Simulation summary

With DFT (r2SCAN), we obtain for Si_In in CuAu-I ordered GaInAs₂ (In and Ga in alternate (001) planes (the real alloy is mostly random), charge +1) an average partial charge from Bader analysis of 4 arsenic atoms 2.4 Å away from the defect center of -0.74 e, an average partial charge from Bader analysis of 4 indium atoms 4.1 Å away from the defect center of 0.71 e and an average partial charge from Bader analysis of 7 gallium atoms 4.1 Å away from the defect center of 0.68 e.
Calculations on Mg on Ga's site in zinc-blende GaAs (F-43m) (charge -1) with DFT (r2SCAN) yield an average partial charge from Bader analysis of 4 arsenic atoms 2.5 Å away from the defect center of -0.93 e and an average partial charge from Bader analysis of 12 gallium atoms 4.0 Å away from the defect center of 0.67 e.
Calculations on As substituting for C at an intrinsic stacking fault (ISF) on (111) in silicon carbide (F4̄3m) (charge +1) with r2SCAN (VASP) yield a QTAIM charge of As in the site adjacent to the fault plane of -1.9 e, a d_min(As–Si) at the site closest to the fault plane of 2.196 Å, an off-center displacement of As at the site closest to the fault plane of 0.02 Å, a Q_Bader(As), far from the fault of -1.9 e, a shortest nearest-neighbour distance d(As–Si) at a site remote from the fault of 2.192 Å and a distance of the As atom from its ideal site in the bulk-like region far from the fault of 0.01 Å.
Calculations on the V_N–As_N center in gallium nitride (charge +3, atom: As with 4 Ga at 2.24 to 2.32 Å, part of the defect) with DFT (r2SCAN) yield a net Bader charge on As in the ground state of -0.89 e.